[a fit to the RPA's screening (on r2SCAN's bands)] C40 chromium disilicide (P6_222, No. 180): inverse range of the screening = 1.50 Å⁻¹
[a fit to the RPA's screening (on r2SCAN's bands)] orthorhombic zinc silicon nitride: inverse range of the screening = 1.45 Å⁻¹
[a fit to the RPA's screening (on r2SCAN's bands)] O12Sc6W (R-3, No. 148): inverse range of the screening = 1.44 Å⁻¹
[a fit to the RPA's screening (on r2SCAN's bands)] ordered Ba0.2Sr0.8O (C2/m, No. 12): inverse range of the screening = 1.37 Å⁻¹
[a fit to the RPA's screening (on r2SCAN's bands)] ordered Mg0.25Zn0.75Se (I-42m, No. 121): inverse range of the screening = 1.20 Å⁻¹
[a fit to the RPA's screening (on r2SCAN's bands)] CdBeTe2 (I-42d): inverse range of the screening = 1.18 Å⁻¹
[a fit to the RPA's screening (on r2SCAN's bands)] BeN4Si2Zn (I-4, No. 82): inverse range of the screening = 1.48 Å⁻¹
[a fit to the RPA's screening (on r2SCAN's bands)] Ba2S3Zn (Pnma, No. 62): inverse range of the screening = 1.25 Å⁻¹